Formula & Space group & Method & ⟨d⟩ from the Sn site to its 6 NNs [angstrom] \\
\hline
Sn4AsSbBr2 & P2/m & r2SCAN & 3.129 \\
SnWS2Se2 & Cm & r2SCAN+rVV10 & 2.732 \\